- Ru(0001), with a quarter layer of O in hcp hollows (2×2), N atom (bonded to 2 C and Si) of intact adsorbed SiH3(NEt2), coverage 0.99 per nm²: PBEsol ΔSCF on r2SCAN+rVV10 geometries (remark: its lab check passed, but had no case like this; at best metastable, as a reacted form is lower; the hole is probably overscreened in this small cell) N 1s BE (vs. EF, one-point calibration to experiment) 398.26 eV